## PbTiO3 perovskite, (111) film at 0% biaxial strain, space group Cm, pseudocubic axes a ≤ b ≤ c
r2SCAN+rVV10 results
remark: not checked against measurements
lattice constant a: 3.937 Å
lattice constant b: 3.937 Å
lattice constant c: 4.053 Å
volume per formula unit: 62.80 Å³
mean bond angle at the anions that join octahedra: 168.7 degrees
largest deviation of a cell angle from 90°: 1.4 degrees

## Mg on S's site in free-standing monolayer 2H-MoS2
r2SCAN+rVV10 results
most stable charge with Fermi level in mid gap: 0.00 e

## amorphous In-Ga mixed oxide with a molar In-to-Ga ratio of 1:5, O atom (bonded to 2 Ga at 1.79 to 1.80 Å), sample 3, generated by quenching, no defect introduced
HSE06 on r2SCAN geometries results
remark: such values missed their lab check; a learned potential made the glass
quadrupole coupling C_Q of ¹⁷O: -7.20 MHz

## β-Si3N4(0001) with 6.0 F and 6.0 NH per nm², Al atom (bonded to 3 C, and to F of the surface) of intact adsorbed AlEt3, coverage 0.67 × 10¹⁴ cm⁻²
r2SCAN ΔSCF on r2SCAN+rVV10 geometries results
remark: not checked against measurements; at best metastable, as a reacted form is lower
core-level Al 2p3/2 binding-energy shift (relative to Al bonded to 3 C in gaseous AlEt3): -1.23 eV
initial-state part of the Al 2p3/2 shift (relative to Al bonded to 3 C in gaseous AlEt3): -0.39 eV
final-state (screening) part of the Al 2p3/2 shift (relative to Al bonded to 3 C in gaseous AlEt3): -0.84 eV

## exchange reaction MoCl4(g) + Al(C2H5)3(g) → Mo(C2H5)Cl3(g) + Al(C2H5)2Cl(g)
PW6B95-D3(BJ)//ωB97X-D3(BJ) results
remark: not checked against measurements
reaction enthalpy at 298 K: -77.6 kJ/mol

## 6-atom aluminum cluster supported on monolayer SnS2 in the 1T phase, energetically best mounded or standing shape
r2SCAN+rVV10 results
shortest Al-Al distance within the cluster: 2.49 Å
shortest distance to a surface S atom: 2.29 Å
net Hirshfeld spin moment on the cluster: 0.0 μB
adhesion energy against the free cluster frozen in this shape (positive if bound): 6.88 eV

## intermediate of the gas-phase ligand exchange Co(EtCp)2 + AlH3 → CoH(EtCp) + AlH2(EtCp), 2S+1 = 2, both reacting bonds (old and new) present
ωB97X-D3(BJ) results
entropy at 298 K and 1 bar relative to the separated reactants: -141.0 J/(mol K)
Co-Al distance (additional bond between the two reactants): 2.57 Å
Co-Al Mayer bond order (additional bond between the two reactants): 0.32
total Hirshfeld charge on the first reactant's atoms: 0.15 e
net spin population on the first reactant's atoms: 1.00

## a (001) superlattice of perovskite SrTiO3 and SrZrO3, 2 and 2 cation planes in turn, stress-free
DFT (LDA) results
remark: not checked against measurements
energy relative to 0.5 perovskite SrTiO3 + 0.5 perovskite SrZrO3: 71.2 meV per formula unit

## BSG (Si30B8O72, B:Si = 4:15), reaction B-O + H2 → B-H + H-O of one molecule with one B-O bond, one site chosen for a low-lying TS, bond length 1.37 Å, attacked B neighbors: 3 O, leaving O neighbors: 1 B + 1 Si, B–O–Si angle: 125°
r2SCAN on r2SCAN+rVV10 geometries results
remark: not checked against measurements; the glass is a bond-switching model
energy of the molecule beside the bond before it reacts (relative to the free gas and the empty glass): 0.01 eV

## CC(CF3)O/Rh(100)
rev-vdW-DF2 results
remark: this method missed its lab check
formation energy (against CH4(g), H2O(g), HF(g) and H2(g)): 4.97 eV

## Si2N2O, recoil event initiated on the nitrogen sublattice, sinoite structure, axes c < b < a, PKA bonded to 3 Si, 200-atom supercell, 0 K, recoil about 3° off the line of one of its bonds, towards that neighbour, 3° from the nearest bond direction, 167° from the c axis, impact parameter 0.1 Å to the Si atom 1.7 Å ahead
r2SCAN molecular dynamics results
remark: not checked against measurements
energy stored in the relaxed damage (after a recoil of 74 eV): 9.47 eV

## SiH3Cl* → SiH3* + Cl* on the Si-terminated MnP-type RhSi(011) surface (b < a < c setting) with 12.6 Si nm⁻² preadsorbed, periodic surface cell of 1.58 square nanometres
RPBE//rev-vdW-DF2 results
remark: not checked against measurements; the surface itself rearranges; the search may have missed a lower arrangement of the layer
reaction energy (each species adsorbed separately): -0.83 eV